Simulation summary

C8H10N4O4S (space group P-1, No. 2) by r2SCAN+rVV10 → energy spacing of the two uppermost valence bands 0.24 eV
C13H14BN3O (space group P1) by r2SCAN+rVV10 → energy spacing of the two uppermost valence bands 0.04 eV
C8H8N2O3 (space group P-1, No. 2) by r2SCAN+rVV10 → energy spacing of the two uppermost valence bands 0.00 eV
tetracalcium trialuminate sulfate (space group I-4, No. 82) by r2SCAN → energy spacing of the two uppermost valence bands 0.00 eV
Ac2TbRb3Se6 (space group C2/m, No. 12) by r2SCAN+rVV10 → energy spacing of the two uppermost valence bands 0.00 eV
KBaVO4 (space group Pnma) by r2SCAN → energy spacing of the two uppermost valence bands 0.00 eV
Hf3Sr4O10 (space group I4/mmm, No. 139) by r2SCAN → energy spacing of the two uppermost valence bands 0.00 eV
barium metaborate (space group Pbcn, No. 60) by r2SCAN → energy spacing of the two uppermost valence bands 0.00 eV
ZnCuKS2 (space group Cmme, No. 67) by r2SCAN → energy spacing of the two uppermost valence bands 0.34 eV
Ga4InCuSe8 (space group P-42m, No. 111) by r2SCAN+rVV10 → energy spacing of the two uppermost valence bands 0.00 eV
SnSr7N6 (space group Pbcn, No. 60) by r2SCAN → energy spacing of the two uppermost valence bands 0.00 eV
DyNa2IO6 (space group P21/c, No. 14) by r2SCAN → energy spacing of the two uppermost valence bands 0.00 eV
Cd2MgAs2 (space group P-3m1, No. 164) by r2SCAN → energy spacing of the two uppermost valence bands 0.00 eV
CaBaNa2Br6 (space group R3, No. 146) by r2SCAN+rVV10 → energy spacing of the two uppermost valence bands 0.01 eV
barium hexafluoronickelate(IV) (space group R-3m, No. 166) by r2SCAN+U → energy spacing of the two uppermost valence bands 0.26 eV
C16H21AlClN (space group P-1, No. 2) by r2SCAN+rVV10 → energy spacing of the two uppermost valence bands 0.04 eV
Au3AgS2 (space group R-3m, No. 166) by r2SCAN+rVV10 → energy spacing of the two uppermost valence bands 0.00 eV
3R-molybdenum sulfoselenide (space group R3m, No. 160) by r2SCAN+rVV10 → energy spacing of the two uppermost valence bands 1.80 eV
HgHoCsTe3 (space group Cmcm, No. 63) by r2SCAN+rVV10 → energy spacing of the two uppermost valence bands 0.11 eV
Bi2YNa3S6 (space group C2/m, No. 12) by r2SCAN → energy spacing of the two uppermost valence bands 0.45 eV
MgSiSe3 (space group P21/c, No. 14) by r2SCAN+rVV10 → energy spacing of the two uppermost valence bands 0.09 eV
NaAcPo2 (space group R-3m) by r2SCAN+rVV10 → energy spacing of the two uppermost valence bands 0.06 eV
C3H5ClN2O (space group P21/c) by r2SCAN+rVV10 → energy spacing of the two uppermost valence bands 0.00 eV
V3LaO9 (space group P21/m, No. 11) by r2SCAN → energy spacing of the two uppermost valence bands 0.00 eV
AuSr2P (space group P21/m, No. 11) by r2SCAN+rVV10 → energy spacing of the two uppermost valence bands 0.09 eV
pyrite-type ruthenium(IV) sulfide (space group Pa-3, No. 205) by r2SCAN → energy spacing of the two uppermost valence bands 0.00 eV
AgYS2 (space group P3m1, No. 156) by r2SCAN → energy spacing of the two uppermost valence bands 0.00 eV
ReNa2K3O6 (space group C2/m, No. 12) by r2SCAN → energy spacing of the two uppermost valence bands 0.00 eV
Np3Rb2CsO12 (space group R-3m, No. 166) by r2SCAN → energy spacing of the two uppermost valence bands 0.19 eV
TmYAg2Te4 (space group Cmm2) by r2SCAN+rVV10 → energy spacing of the two uppermost valence bands 0.17 eV
C20H18N2O6 (space group P-1, No. 2) by r2SCAN+rVV10 → energy spacing of the two uppermost valence bands 1.66 eV
RbGe2N3 (space group Cmc21, No. 36) by r2SCAN → energy spacing of the two uppermost valence bands 0.25 eV